| Crystal | System | Functional | Remark | Result |
|---|---|---|---|---|
| otherwise H-covered Si(001)-2×1 | band of the antisymmetric Si-H stretch of SiH3 bonded to Ge (2 modes per cell) at the reacting site after the step SiH3Cl(g) → SiH3* + Cl* (at neighbouring atoms of two dimers in one row (bare Ge and bare Ge)), 2.4 nm² cell | PBEsol | the product may have lower forms | d_avg of the bonds involved in the stretching mode 1.497 angstrom |
| hydroxyl-terminated monoclinic HfO2(-111) with 2.3 terminal and 2.3 bridged OH per nm² | band of the Mo-Cl stretch of Cl bonded to Mo (mixed with the skeletal bend at Hf bonded to seven O; 2 modes per cell) at the reacting site after the step O-H* + MoO2Cl2 → O-MoO2Cl* + HCl, 1.3 nm² cell | rev-vdW-DF2 | the product may have lower forms | d_avg of the bonds involved in the stretching mode 2.274 angstrom |
| amorphous SiO2 with 4.1 OH/nm² | band of the antisymmetric Si-O stretch of O bonded to two Si (mixed with the antisymmetric N-C stretch of CH3 bonded to N; rock of CH3 bonded to N; one mode per cell) at the reacting site after the step O-H* + SiMe2(NMe2)2 → O-SiMe(NMe2)2* + CH4, 1.5 nm² cell | rev-vdW-DF2 | one small patch, and a learned potential made the glass; the product may have lower forms | d_avg of the bonds involved in the stretching mode 1.627 angstrom |
| bare Ru(0001) | band of the symmetric C-H stretch of CH3 bonded to Si (one mode per cell) at the reacting site before the step Cl* + SiMe3* → SiMe3Cl (earlier: SiMe3Cl dissociates at its bond to Cl), 1.0 nm² cell | rev-vdW-DF2 | - | d_avg of the bonds involved in the stretching mode 1.104 angstrom |
| α-Al2O3(0001) surface without adsorbates | band of the C-H stretch of CH3 bonded to N (the 3rd highest in wavenumber of 3 such; 2 modes per cell) at the reacting site after the step SiMe3(NMe2) → SiMe3* + NMe2*, 1.4 nm² cell | rev-vdW-DF2 | the product may have lower forms | d_avg of the bonds involved in the stretching mode 1.119 angstrom |
| (0001)-oriented β-Si3N4 with 6.0 NH2 and 6.0 NH surface species per nm² | band of the Si-N stretch of NH2 bonded to Si (mixed with the motion of the slab's own bonds; 3 modes per cell) at the reacting site before the step N-H* + MoCl5 → N-MoCl4* + HCl, 1.5 nm² cell | r²SCAN+rVV10 | - | d_avg of the bonds involved in the stretching mode 1.728 angstrom; longitudinal Cartesian force constant between the bonded atoms 20.2 eV/Å²; proportion of the band due to the named motion 65 % |
| bare AlN(10-10) | band of the symmetric C-H stretch of CH3 bonded to Al and Si (one mode per cell) at the reacting site after the step SiMe3(NMe2) → SiMe3* + NMe2*, 0.9 nm² cell | r²SCAN+rVV10 | the product may have lower forms | d_avg of the bonds involved in the stretching mode 1.104 angstrom; longitudinal Cartesian force constant between the bonded atoms 27.8 eV/Å² |
| H/Ge(100)-(2×1) at 1 ML coverage (one H on each dimerized Ge) | band of the antisymmetric C-H stretch of CH3 bonded to N (2 modes per cell) at the reacting site after the step Ge-H* + SiMe3(NMe2) → Ge-NMe2* + SiHMe3, 1.3 nm² cell | r²SCAN+rVV10 | the product may have lower forms | d_avg of the bonds involved in the stretching mode 1.095 angstrom; longitudinal Cartesian force constant between the bonded atoms 29.1 eV/Å² |